At the r²SCAN level, the (110) surface of TmZn (Pm-3m) (ending in TmZn over TmZn) shows a Δz of surface Zn (positive away from the slab center) of -0.09 angstrom and a Δz of surface Tm (positive away from the slab center) of -0.01 angstrom.

At the r²SCAN level, MnS$_2$(100) surface (Pnnm, No. 58) (terminated by S over Mn) shows a Δz of surface S (positive away from the slab center) of -0.14 angstrom.

According to r²SCAN, RbYO$_2$(10$\bar{1}$1) surface (R$\bar{3}$m, No. 166) (terminated by half a plane of Rb over O) has a Δz of surface Rb (positive away from the slab center) of 0.72 angstrom.

According to r²SCAN, Th$_2$O(PO$_4$)$_2$(201) surface (Cmce, No. 64) (terminated by O (out of ThO) over half a plane of O, OP, Th (out of ThO) and O) has a Δz of surface O (positive away from the slab center) of -0.22 angstrom.

According to r²SCAN, Zn$_2$BeO$_3$(110) surface (Imm2, No. 44) (terminated by half a plane of O over Zn) has a Δz of surface O (positive away from the slab center) of -0.09 angstrom.

According to r²SCAN, X2-Lu$_2$SiO$_5$(20$\bar{1}$) surface (C2/c, No. 15) (terminated by O over O) has a Δz of surface O (positive away from the slab center) of -0.42 angstrom.

According to r2SCAN+rVV10, the (110) surface of KCdGeAs2 (P-1) (ending in Cd over As) has a Δz of surface Cd (positive away from the slab center) of -0.20 angstrom.

According to r²SCAN, the (110) surface of Mn5Si2 (P41212) (ending in Mn8Si2 over Mn) has a Δz of surface Si (positive away from the slab center) of 0.06 angstrom.

According to r2SCAN+rVV10, MgZn$_2$Te$_3$(010) surface (Cc, No. 9) (terminated by MgZnTe$_2$ over ZnTe) has a Δz of surface Te (positive away from the slab center) of 0.21 angstrom, a Δz of surface Mg (positive away from the slab center) of -0.52 angstrom and a Δz of surface Zn (positive away from the slab center) of -0.56 angstrom.

At the r2SCAN+rVV10 level, a (11-1)-oriented surface of SmK3As2S8 (C2/c) (terminated by a half layer of K over a half layer of K, a half layer of K and 3 S) shows a Δz of surface K (positive away from the slab center) of -0.27 angstrom.

At the r²SCAN level, VCr$_2$Ga(100) surface (Ama2, No. 40) (terminated by half a plane of Cr over VCrGa, pattern: 1 of 2 that end so) shows a Δz of surface Cr (positive away from the slab center) of -0.04 angstrom.

At the r²SCAN level, ZrVSi(101) surface (P4/nmm, No. 129) (terminated by half a plane of Si over V) shows a Δz of surface Si (positive away from the slab center) of -0.12 angstrom.